First-principles data

| compound | symmetry | method | V/N [Å³/atom] |
|---|---|---|---|
| YZnGa | #187 | BEEF-vdW | 20.5 |
| ordered PbS0.4Se0.4Te0.2 | #12 | r2SCAN meta-GGA | 29.5 |